We ran optB88-vdW//r2SCAN+rVV10 on the reaction O-H* + butanal → O-(butanal·H)* on amorphous MoO₃ with an OH density of 4.1 nm⁻², as a model of native Mo oxide (slab cell with a surface area of 1.46 nm²) (remark: not checked against measurements; one patch of a glass that a learned potential made) and found that its adsorbed-product state energy with respect to the isolated reactants (with annealing of the surface) is -1.13 eV.
We ran HSE06-D3(BJ)//r2SCAN+rVV10 on the reaction O-H* + O-Zr(NEtMe)3* → (O)2Zr(NEtMe)2* + HNEtMe (later ligand exchange; following O-H* + Zr(NEtMe)4 → O-Zr(NEtMe)3* + HNEtMe; the grafted Zr is bonded to one O of the surface) on a-SiO₂ with 4.1 OH/nm² (lateral cell area of 1.45 nm²) (remark: not checked against measurements; one patch of a glass that a learned potential made) and found that its overall reaction energy to separated products, best site found is -0.14 eV.
When the reaction H* + H* → H2(g) (recombinative desorption) at neighbouring atoms of two dimers in one row (Si-H and Si-H) on otherwise clean Si(001)-2×1, calculated in a cell of four dimers (1.18 nm² cell) is calculated with RPBE//r2SCAN+rVV10 (remark: not checked against measurements; a bare dimer is flat rather than buckled in some state; a state with two lone dangling bonds may have a lower, spin-polarized form), the E_rxn to fully separated products is 1.38 eV.
When the decomposition of adsorbed Ta(NH₃) to adsorbed Ta(NH₂) and adsorbed H on the nitrogen-terminated (101̄1) face of ε-TaN is calculated with rev-vdW-DF2 (remark: this method puts whole depositions too far uphill), the reaction energy with each species adsorbed separately is -1.44 eV.
We ran rev-vdW-DF2 on CH₂C(CH₂)CHO* + O* -> CH₂C(CH₂)CO* + OH* on Ru (0001) (remark: not checked against measurements) and found that its reaction energy with each species adsorbed separately is 0.55 eV.
When the reaction Si-C + H2O → Si-OH + H-C of one molecule with one Si-C bond in amorphous Si₄₂C₁₀O₆₄ cell representing H-free SiOC with 9 at.% C (for one 1.94 Å bond picked to give a low-energy transition state, where C bonded to 4 Si (at 106°, 110° and 114° to the bond) is displaced from Si bonded to 3 O and 1 C) is calculated with r2SCAN+rVV10 (remark: this method missed its lab check on reaction energies; the glass is a bond-switching model), the reaction energy relative to the gas-phase molecule and the pristine glass (negative = exothermic) is -1.40 eV.
We ran PBE0-D3(BJ) on r2SCAN+rVV10 geometries on the reaction Si-CH3 + HF → Si-F + CH4 of one molecule with one Si-CH3 bond in amorphous organosilicate dielectric (SiCOH) containing one -CH3 group per silicon atom (simulated as Si₂₂C₂₂O₃₃H₆₆) (at one 1.85 Å Si–C linkage selected for a low-energy saddle point, target Si bonded to 2 O and 2 C, leaving C to 3 H and 1 Si, with Si–C–X angles of 111°, 111° and 113°) (remark: the same calculation in r2SCAN+rVV10 missed its lab check on reaction energies; the glass is a bond-switching model) and found that its reaction energy ΔE (from the isolated molecule and bare glass, byproduct released as gas, negative if favorable) is -1.49 eV.
We ran rev-vdW-DF2//r2SCAN+rVV10 on the etch step HF(g) → F (on 1 Al) + H (on 1 O) (HF splitting its H-F bond, starting over Al and O) on α-Al₂O₃ (11̄02) surface without adsorbates (1.22 nm² slab model) (remark: not checked against measurements) and found that its reaction energy from separated reactants to product is -2.10 eV.
We ran r2SCAN+rVV10 on the etch step *MoF4 + *F → MoF5(g) (the Mo is an adatom, and takes F from the terrace) on Mo(110) with 3.6 F/nm² on the terrace (A = 1.12 nm² per surface cell) (remark: not checked against measurements) and found that its reaction energy to the adsorbed products, before desorption is 0.79 eV.
We ran rev-vdW-DF2 on CH₃C* → CH₃* + C* on Al/Ir-terminated IrAl(110) (remark: not checked against measurements) and found that its reaction energy with each species adsorbed separately is 1.19 eV.
When SiF₃N(CH₃)₂(a) → SiF₂N(CH₃)₂(a) + F(a) on the Si-terminated (111) face of NiSi₂ is calculated with optB88-vdW//rev-vdW-DF2 (remark: not checked against measurements), the reaction energy with each species adsorbed separately is -0.42 eV.
When the reaction TiCpCl2* + AlH(CH3)2Cl* → Ti(CH3)CpCl2* + AlH(CH3)Cl* on Al-terminated γ-TiAl(110) is calculated with RPBE//rev-vdW-DF2 (remark: this method puts whole depositions too far uphill; may include the slab's own magnetism; a bond is so stretched that an adsorbate may be little more than its pieces), the reaction energy with each species adsorbed separately is 0.65 eV.
When the reaction Sc-O + H2O → Sc-OH + H-O of one molecule with one Sc-O bond in amorphous Sc₂O₃ network (one representative bond of length 2.31 Å between the attacked Sc (bound to 7 O) and the departing O (bound to 4 Sc, at 90°, 100° and 132° to the bond)) is calculated with PBE0-D3(BJ) on r2SCAN+rVV10 geometries (remark: the same calculation in r2SCAN+rVV10 missed its lab check on reaction energies; a learned potential made the glass; other bonds change too; the search is unsure in glasses with a metal), the reaction energy relative to the gas-phase molecule and the pristine glass (negative = exothermic) is 1.09 eV.
We ran r2SCAN+rVV10//rev-vdW-DF2 on the reaction Mo((CH3)3CN)(N(CH3)2)* → Mo((CH3)3CN)* + N(CH3)2* on Si-terminated Mo5Si3(110) (remark: this method puts whole depositions too far uphill; a ligand is bound by another atom than usual) and found that its reaction energy with each species adsorbed separately is -0.03 eV.
We ran r2SCAN+rVV10//rev-vdW-DF2 on the reaction SiH2I2* → SiH2I* + I* on Si-terminated PtSi(011) (axes b < a < c) (remark: not checked against measurements) and found that its reaction energy with each species adsorbed separately is -1.73 eV.
When CCCC(a) → CCC(a) + C(a) on the rhodium (211) surface is calculated with r2SCAN+rVV10//rev-vdW-DF2 (remark: not checked against measurements; the slab's lower magnetic state isn't used), the reaction energy with each species adsorbed separately is -0.45 eV.
We ran ωB97M-V//r2SCAN+rVV10 on the etch step *GaCl2 + *N + HF(g) + HF(g) → *GaCl2-F + *N-H + HF(g) (HF splitting its H-F bond over GaCl2 and N, with a second HF as the proton's relay) on GaN(0001), with three Cl for every four top Ga atoms (1.05 nm² cell) (remark: not checked against measurements; other bonds change too; the polar slab has an unscreened field) and found that its ΔE (separated reactants → separated products, best site) is 0.45 eV.
We ran rev-vdW-DF2//r2SCAN+rVV10 on the reaction N-H* + MoCl5 → N-MoCl4* + HCl at a full inhibitor layer of acetic acid (bound by AcOH + NH2* → C2H3O2* + NH3; 4.3 per nm²), less one molecule per cell, on amorphous Si3N4 with 4.3 NH2 and 4.3 NH per nm² (1.16 nm² cell) (remark: not checked against measurements; its edge-sharing tetrahedra may be unusually reactive; one patch of a glass that a learned potential made; the by-product is still bonded; the slab has a lower form) and found that its reaction energy from separated reactants to an intermediate with the byproduct still bound is -1.01 eV.
When the reaction GeH2(g) → GeH2* (addition to dangling bonds; the Ge atom bridges the two sites) at the two atoms of one dimer (bare Ge and bare Ge) on 2×1 reconstruction of the clean Si(001) surface (lateral cell area of 2.36 nm²) is calculated with RPBE//r2SCAN+rVV10 (remark: not checked against measurements), the reaction energy relative to the separated reactants is -1.73 eV.
We ran rev-vdW-DF2 on the reaction RhCl(CO)2* → RhCl(CO)* + CO* on Si-terminated MnP-type RhSi(011) (axes b < a < c) (remark: this method puts whole depositions too far uphill) and found that its reaction energy with each species adsorbed separately is 0.12 eV.
We ran RPBE//rev-vdW-DF2 on the reaction IrCl* → Ir* + Cl* on Ir(111) precovered with 7.8 CO per nm² (1.03 nm² cell) (remark: this method puts whole depositions too far uphill; the layer rearranges into a higher form than its reference, and a lower one may exist) and found that its reaction energy with each species adsorbed separately is 1.13 eV.
When the reaction H* + H* → H2(g) (recombinative desorption; both atoms leave one Ge atom) with both atoms from the first of two neighbouring top atoms that aren't dimerised (GeH-H and GeH-H) on Ge(001)-(2×1):H at an in-plane strain of −3.0% (lateral cell area of 2.41 nm²) is calculated with rev-vdW-DF2//r2SCAN+rVV10 (remark: not checked against measurements), the E_rxn to fully separated products is 0.51 eV and the reaction energy to the adsorbed products, before desorption is 0.75 eV.
When the reaction phenol → C6H5O* + H* (by C-H scission) on clean (111) surface of copper (slab cell with a surface area of 0.88 nm²) is calculated with r2SCAN+rVV10 (remark: not checked against measurements), the ΔE_rxn (separated reactants → adsorbed products) is -0.26 eV.
When CH₃CH₂CH₃* dissociation to CH₃CH₂CH₂* + H* on the RhAl(110) surface exposing both Al and Rh is calculated with RPBE//rev-vdW-DF2 (remark: not checked against measurements), the reaction energy with each species adsorbed separately is 0.62 eV.